Calculated properties

compound; case; method; remark; ¹³⁹La isotropic hyperfine coupling constant [MHz]; anisotropic ¹³⁹La hyperfine coupling constant b (A∥ = a + 2b) [MHz]
hexagonal La2O3; Zr-vacancy pair (ZrLa–VO), charge +2, spin 1/2, on the O site with 4 La at a mean 2.39 Å, about C3v symmetry, nucleus: La with 7 O at 2.35 to 2.93 Å, 3.82 Å from the atom with the most spin, mean of 6 alike; PBEsol on HSE06 geometries; "hardly checked against measurements for such a metal; the orbital term is left out, and may be large; the isotropic part lacks core polarization"; 16.2; 0.26